First-principles data

| Formula | Symmetry | Theory | Density of states at the Fermi level with spin-orbit coupling [per eV per atom] |
|---|---|---|---|
| Ba7Al4Sb9 | Pmmn | r2SCAN+rVV10 | 0.03 |
| Y2BiS | R-3m | r2SCAN+rVV10 | 0.43 |
| LaPdPtGa | P-3m1 | r2SCAN | 0.47 |
| Ca2Au8Sn | C2/m | r2SCAN | 0.32 |